DFT results

r2SCAN+rVV10 run on wurtzite-type AlN with indium substituted on 50% of the cation sites, zero stress, single Al24In24N48 SQS, homogeneous polarization switching via the nonpolar h-BN-like phase (remark: not checked against measurements) finished: switching barrier Eb = 335.5 meV per formula unit, total energy change on polarization reversal with the dopant configuration frozen = 1.3 meV per formula unit, half the switched polarization along c = 120.1 μC cm⁻²
r²SCAN run on Zn/O co-substituted wurtzite GaN (8.33% of cation sites Zn, 8.33% of anion sites O), zero stress, single Ga44Zn4N44O4 SQS, homogeneous polarization switching via the nonpolar h-BN-like phase (remark: not checked against measurements) finished: switching barrier Eb = 447.1 meV per formula unit, total energy change on polarization reversal with the dopant configuration frozen = 0.1 meV per formula unit